trigonal CdSiS (P3m1) / HSE06 / theoretical E_g (direct): 0.916 eV
monoclinic SnCoTe (P21/c) / PBEsol / ΔE_f: -0.3 eV/atom